Simulation summary

crystal & case & theory & remark & Ir 4f7/2 binding energy (referenced to the Fermi level, calibrated to one measured line) [eV] & Ir 4f7/2 core-level shift with respect to the substrate line [eV] \\
\hline
bare Ir(111) slab & surface Ir atom (bonded to 9 Ir, and to Ta of the adsorbate; 0.1 Å above the adsorbate-free surface's top heavy atom) beside intact adsorbed TaF5, at a coverage of 0.98/nm² & PBEsol ΔSCF on r²SCAN+rVV10 geometries & its lab check passed, but had no case like this & 60.28 & -0.52 \\